First-principles data

Within transition-state theory on r²SCAN+rVV10, the reaction Ru(PhEt)(Et-chd) → Ru(PhEt)* + Et-chd (Ru(PhEt)(Et-chd) = (1-ethyl-1,4-cyclohexadiene)(ethylbenzene)ruthenium) on methylated amorphous SiO2 (a model of SiOCH), with 2.8 Si-CH3 and 1.4 OH per nm² (1.45 nm² cell, gas at 10 Pa) (remark: this method missed its lab check on sticking probabilities; a lower path may exist; an upper limit; from a constrained structure, not a true saddle; one patch of a glass that a learned potential made; other bonds change too; the final products' energy is unknown; the product isn't quite the equation's; the slab may have a lower form; with estimated vibrations) is found to have a log10 of the net rate per site in s⁻¹, ignoring competing reactions (150 °C) of -14.7, a log10 of the net rate per site in s⁻¹, ignoring competing reactions (250 °C) of -12.4, a log10 of the net rate per site in s⁻¹, ignoring competing reactions (350 °C) of -10.8 and a log10 of the net rate per site in s⁻¹, ignoring competing reactions (450 °C) of -9.7. The reaction AcOH → OAc* + H* (by O-H scission, opening one of the surface's Si-N bonds; AcOH = acetic acid) on amorphous Si3N4 with 4.3 NH2 and 4.3 NH per 100 Å² of surface (1.16 nm² cell, gas at 10 Pa) was studied in transition-state theory on HSE06-D3(BJ)//r²SCAN+rVV10 (remark: r2SCAN+rVV10 missed its lab check on sticking probabilities; its edge-sharing tetrahedra may be unusually reactive; one patch of a glass that a learned potential made; the product can fall back, so it assumes a further step that takes 1 s; the slab has a lower form; with estimated vibrations), where its log10 of the net rate per site in s⁻¹, ignoring competing reactions (150 °C) equals -0.4, its log10 of the net rate per site in s⁻¹, ignoring competing reactions (250 °C) equals -3.0, its log10 of the net rate per site in s⁻¹, ignoring competing reactions (350 °C) equals -4.8 and its log10 of the net rate per site in s⁻¹, ignoring competing reactions (450 °C) equals -6.0.